rev-vdW-DF2 run on atomic H on CHC-precovered Rh(111) (4.0 CHC/nm²), 1.01 nm² cell (remark: the surface itself rearranges) finished: shortest H-Rh distance (adsorbate H, surface Rh) = 1.82 Å